DFT results

## defective α-AlF3(01-12) surface with one AlF3 added as an ad-unit, reaction Al* + CO(g) → Al(CO)* at the added Al atom (originally bonded to 5 F), surface unit cell of 1.92 nm²
ωB97M-V//r2SCAN+rVV10 results
remark: not checked against measurements; a state may be metastable
reaction energy ΔE for taking up the ligand: 0.13 eV

## (-111)-oriented β-ZrF4 surface, reaction Zr* + F* + Sn(acac)2(g) → Zr(acac)* + SnF(acac)(g) at a top Zr atom (originally bonded to 6 F), surface unit cell of 1.80 nm²
rev-vdW-DF2//r2SCAN+rVV10 results
remark: not checked against measurements
reaction energy ΔE for taking up the ligand: -0.51 eV